First-principles data

Q: What does DFT (LDA) give for CrRh3(111) (Pm-3m, #221) (4.3 Å thin film) (remark: doubtful: it includes the strain energy of another functional's geometry)?
A: The surface energy is 2.72 J/m2.

Q: What does r2SCAN+rVV10 give for a neutral vacancy on the Co sublattice in spinel CuCo2O4 (28-atom host supercell)?
A: The density of states within about 0.4 eV of the Fermi level is 0.519 states/eV per atom, the spin polarisation near the Fermi level is -55.29 %, the net spin moment of the cell is 6.986 μB and the largest spin moment on one atom is 0.552 μB.